First-principles data

| Formula | Symmetry | System | Method | Remark | Result |
|---|---|---|---|---|---|
| wurtzite AlN | P63mc | interstitial C, net spin 2 μB at charge 0 and 1 μB at charge -1, in a metastable form at charge 0 | r2SCAN + one-dimensional multiphonon theory with HSE06 coupling | the spin is unsure; depends on where the coupling is taken; such values missed their lab check badly, and real capture can be far faster | electron capture cross section by direct multiphonon emission at 300 K for the defect in charge state 0 3.5e-17 cm² |
| monoclinic HfO2 | - | oxygen vacancy defect adjacent to a tin dopant on a hafnium site, 3-fold Hf-coordinated O site, mean distance 2.08 Å, total magnetic moment 0 μB for q = 0 and 1 μB for q = -1 | HSE06 + one-dimensional multiphonon theory | near or past the s-wave limit, so it only shows fast capture; such values missed their lab check badly, and real capture can be far faster | electron capture cross section by direct multiphonon emission at 300 K for the defect in charge state 0 4.4e-14 cm²; electron capture cross section by direct multiphonon emission at 150 K for the defect in charge state 0 7e-14 cm²; electron capture cross section by direct multiphonon emission at 450 K for the defect in charge state 0 3.1e-14 cm²; electron trapping coefficient at 300 K via direct multiphonon emission, trap charge state 0 prior to capture 4.1e-07 cm³/s; thermal activation energy of σn near 300 K, electron capture at q = 0 -0.02 eV |
| hexagonal La2O3 | P-3m1 | Zn on La's site, net spin 0 μB at charge -1 and 1 μB at charge -2 | DD-r2SCAN + one-dimensional multiphonon theory with HSE06 coupling | one charge is never the lowest (negative U); one vibration describes it poorly; from an extrapolated curve; other routes probably dominate; such values missed their lab check badly, and real capture can be far faster | electron capture cross section by direct multiphonon emission at 300 K for the defect in charge state -1 2.3e-20 cm² |
| corundum (Al2O3) | - | oxygen vacancy defect, total magnetic moment 0 μB for q = 0 and 1 μB for q = -1 | DD-r2SCAN + one-dimensional multiphonon theory with HSE06 coupling | one charge is never the lowest (negative U); from an extrapolated curve; such values missed their lab check badly, and real capture can be far faster | electron capture cross section by direct multiphonon emission at 300 K for the defect in charge state 0 4.8e-17 cm² |
| InGaZnO4 | P2/m | technetium dopant on a gallium site, ordered cations, spin moment of 3 μB in the +1 charge state and 4 μB in the 0 charge state | r2SCAN + one-dimensional multiphonon theory with HSE06 coupling | one charge would lose its carrier to a band; other routes probably dominate; such values missed their lab check badly, and real capture can be far faster | electron capture cross section by direct multiphonon emission at 300 K for the defect in charge state +1 1.2e-19 cm²; direct multiphonon hole capture cross-section at 300 K, charge state 0 4.7e-20 cm² |
| alpha-GaN | - | gallium-on-nitrogen antisite defect, spin state with total moment 1 μB for defect charge +3 and 2 μB for defect charge +2, metastable form of the defect at charge +2 | HSE06 + one-dimensional multiphonon theory | one charge is never the lowest (negative U); one vibration describes it poorly; from an extrapolated curve; other routes probably dominate; depends on where the coupling is taken; such values missed their lab check badly, and real capture can be far faster | electron capture cross section by direct multiphonon emission at 300 K for the defect in charge state +3 7.3e-20 cm²; electron capture cross section by direct multiphonon emission at 150 K for the defect in charge state +3 4.7e-20 cm²; electron capture cross section by direct multiphonon emission at 450 K for the defect in charge state +3 1.3e-19 cm²; electron trapping coefficient at 300 K via direct multiphonon emission, trap charge state +3 prior to capture 1.9e-12 cm³/s; thermal activation energy of σn near 300 K, electron capture at q = +3 0.03 eV |
| 4H-SiC | P63mc | beryllium dopant on a carbon site, at the k site of the C sublattice, magnetization 0 μB (charge state +2) and 1 μB (charge state +1), metastable geometry in charge state +1 | r2SCAN + one-dimensional multiphonon theory with HSE06 coupling | it has rearranged away from the named sites; one charge is never the lowest (negative U); other routes probably dominate; such values missed their lab check badly, and real capture can be far faster | electron capture cross section by direct multiphonon emission at 300 K for the defect in charge state +2 5.6e-20 cm² |
| alpha-quartz SiO2 | P3221 | interstitial Ir, net spin 0 μB at charge -1 and 1 μB at charge -2, in a metastable form at charge -1 | DD-r2SCAN + one-dimensional multiphonon theory with HSE06 coupling | the repulsion is overstated; such values missed their lab check badly, and real capture can be far faster | electron capture cross section by direct multiphonon emission at 300 K for the defect in charge state -1 7e-21 cm² |
| diamond cubic Si | Fd-3m | interstitial copper, total magnetic moment 0 μB for q = +1 and 1 μB for q = 0 | HISS + one-dimensional multiphonon theory with HSE06 coupling | depends on the cell's size; other routes probably dominate; such values missed their lab check badly, and real capture can be far faster | electron capture cross section by direct multiphonon emission at 300 K for the defect in charge state +1 4.8e-15 cm² |
| monoclinic Ga2O3 | - | gallium vacancy defect, Ga site with O coordination number 4 and average bond distance 1.84 Å, supercell moment 2 μB for charge -1, 1 μB for charge -2, metastable atomic arrangement for charge -2 | HSE06 + one-dimensional multiphonon theory | one charge is never the lowest (negative U); the carrier changes its orbital on the way; from an extrapolated curve; such values missed their lab check badly, and real capture can be far faster | electron capture cross section by direct multiphonon emission at 300 K for the defect in charge state -1 1.9e-18 cm²; electron capture cross section by direct multiphonon emission at 150 K for the defect in charge state -1 3.9e-19 cm²; electron capture cross section by direct multiphonon emission at 450 K for the defect in charge state -1 4.8e-18 cm²; electron trapping coefficient at 300 K via direct multiphonon emission, trap charge state -1 prior to capture 4.4e-11 cm³/s; thermal activation energy of σn near 300 K, electron capture at q = -1 0.06 eV |
| β-Si3N4 | P63/m | interstitial N, net spin 1 μB at charge 0 and 0 μB at charge -1, in a metastable form at charge 0 | HSE06 + one-dimensional multiphonon theory | such values missed their lab check badly, and real capture can be far faster | electron capture cross section by direct multiphonon emission at 300 K for the defect in charge state 0 1.1e-23 cm²; electron capture cross section by direct multiphonon emission at 150 K for the defect in charge state 0 2.7e-24 cm²; electron capture cross section by direct multiphonon emission at 450 K for the defect in charge state 0 6.6e-23 cm²; electron trapping coefficient at 300 K via direct multiphonon emission, trap charge state 0 prior to capture 1.5e-16 cm³/s; thermal activation energy of σn near 300 K, electron capture at q = 0 0.09 eV |
| diamond-cubic Ge | Fd-3m | interstitial hydrogen adjacent to carbon at a substitutional site, spin state with total moment 1 μB for defect charge 0 and 0 μB for defect charge -1, metastable form of the defect at charge 0 | HSE06 + one-dimensional multiphonon theory | it has rearranged away from the named sites; from an extrapolated curve; such values missed their lab check badly, and real capture can be far faster | electron capture cross section by direct multiphonon emission at 300 K for the defect in charge state 0 1.9e-15 cm²; electron capture cross section by direct multiphonon emission at 150 K for the defect in charge state 0 3.5e-16 cm²; electron capture cross section by direct multiphonon emission at 450 K for the defect in charge state 0 3.2e-15 cm²; electron trapping coefficient at 300 K via direct multiphonon emission, trap charge state 0 prior to capture 4.8e-08 cm³/s; thermal activation energy of σn near 300 K, electron capture at q = 0 0.04 eV |
| ordered Hf0.5Zr0.5O2 | Pc | tungsten dopant on a hafnium site, total magnetic moment 1 μB for q = +1 and 2 μB for q = 0 | r2SCAN + one-dimensional multiphonon theory with HSE06 coupling | other routes probably dominate; such values missed their lab check badly, and real capture can be far faster | electron capture cross section by direct multiphonon emission at 300 K for the defect in charge state +1 2.1e-17 cm² |
| CuAu-I ordered In0.5Ga0.5As | - | iridium dopant on a gallium site, total magnetic moment 1 μB for q = +1 and 2 μB for q = 0 | HSE06 + one-dimensional multiphonon theory | the spin is unsure; from an extrapolated curve; such values missed their lab check badly, and real capture can be far faster | direct multiphonon hole capture cross-section at 300 K, charge state 0 1.7e-15 cm²; direct multiphonon hole capture cross-section at 150 K, charge state 0 2.3e-16 cm²; direct multiphonon hole capture cross-section at 450 K, charge state 0 4e-15 cm²; direct multiphonon rate coefficient for hole capture at T = 300 K into the defect with initial charge q = 0 3e-08 cm³/s; local Arrhenius activation energy of the cross-section for capturing a hole at charge 0, near 300 K 0.06 eV |
| monoclinic ZrO2 | P21/c | rhodium dopant on a zirconium site, total magnetic moment 0 μB for q = -1 and 1 μB for q = -2 | HSE06 + one-dimensional multiphonon theory | one charge is never the lowest (negative U); such values missed their lab check badly, and real capture can be far faster | electron capture cross section by direct multiphonon emission at 300 K for the defect in charge state -1 6.6e-17 cm²; electron capture cross section by direct multiphonon emission at 150 K for the defect in charge state -1 1.9e-17 cm²; electron capture cross section by direct multiphonon emission at 450 K for the defect in charge state -1 1e-16 cm²; electron trapping coefficient at 300 K via direct multiphonon emission, trap charge state -1 prior to capture 4.4e-10 cm³/s; thermal activation energy of σn near 300 K, electron capture at q = -1 0.04 eV |